Task: estimate the HSE06 result for substitutional In on an Hf site near the amorphous HfO2/amorphous In2O3 interface (z = 0.4 Å into a-HfO2 (z = 0 at interface 1), bonding neighbors: 6 O) (remark: one site in one model; involves a charge at which the stack's own anions bond to each other; not converged with the cell's size; this method missed its lab check).
Answer: transition level above valence band of amorphous In2O3 (+1/-1) 1.52 eV, transition level below conduction band of amorphous In2O3 (+1/-1) 0.52 eV, transition level above valence band of amorphous HfO2 (+1/-1) 1.81 eV and transition level below conduction band of amorphous HfO2 (+1/-1) 3.74 eV